First-principles data

Within r2SCAN+rVV10, a 5-layer stack of WSe2 in AbA BcB AbA BaB CbC stacking (stacking sequence read from the bottom up, capital letters denote anions) is found to have a van der Waals gap between the facing atomic planes of layers 1 and 2 from the bottom of 3.279 Å, a van der Waals gap between the facing atomic planes of layers 2 and 3 from the bottom of 3.273 Å, a van der Waals gap between the facing atomic planes of layers 3 and 4 from the bottom of 3.259 Å and a van der Waals gap between the facing atomic planes of layers 4 and 5 from the bottom of 3.279 Å.

Within rev-vdW-DF2, a 4-layer stack of H-MoTe2 in AbA CaC AbA BcB stacking (sites lettered from the bottom, anions in capitals) (remark: not checked against measurements) is found to have a van der Waals gap between the facing atomic planes of layers 1 and 2 from the bottom of 3.445 Å, a van der Waals gap between the facing atomic planes of layers 2 and 3 from the bottom of 3.445 Å and a van der Waals gap between the facing atomic planes of layers 3 and 4 from the bottom of 3.441 Å.